First-principles data

ordered CaNi<sub>2</sub>P<sub>0.5</sub>As<sub>1.5</sub> (P-4m2, No. 115), S<sub>P</sub> center, 1 of 4 replaced by DFT (LDA) → electronic DOS in a window of about ±0.4 eV centered on the Fermi energy 0.585 states/eV per atom
In3Al2N4As (Cm), Ge substituting for Al (next to 1 N), 1 in 6 by r²SCAN+SOC → electronic DOS in a window of about ±0.4 eV centered on the Fermi energy 0.063 states/eV per atom
A15 Mo<sub>3</sub>Si (Pm-3n, No. 223), Re<sub>Si</sub> center, 1 of 8 replaced by MS-B86bl → electronic DOS in a window of about ±0.4 eV centered on the Fermi energy 0.587 states/eV per atom
RuAsO<sub>4</sub> (I4<sub>1</sub>md, No. 109), S<sub>O</sub> center (next to 2 As and 1 Ru), 1 of 16 replaced by OFR2 → electronic DOS in a window of about ±0.4 eV centered on the Fermi energy 0.387 states/eV per atom
TiTa6W (Pm-3), Mo substituting for W, 1 in 4 by DFT (r2SCAN) → electronic DOS in a window of about ±0.4 eV centered on the Fermi energy 0.922 states/eV per atom
Cu<sub>4</sub>TiMg (F-43m, No. 216) by hybrid DFT (HSE06) → electronic DOS in a window of about ±0.4 eV centered on the Fermi energy 0.457 states/eV per atom
L12 Pt<sub>3</sub>Ti (Pm-3m, No. 221), In<sub>Pt</sub> center, 8.33% In substitution by r²SCAN+D3(BJ) → electronic DOS in a window of about ±0.4 eV centered on the Fermi energy 0.968 states/eV per atom
Sn<sub>4</sub>PtIr (P4/mmm, No. 123), Cu<sub>Ir</sub> center, 1 of 4 replaced by HISS (remark: doubtful) → electronic DOS in a window of about ±0.4 eV centered on the Fermi energy 0.233 states/eV per atom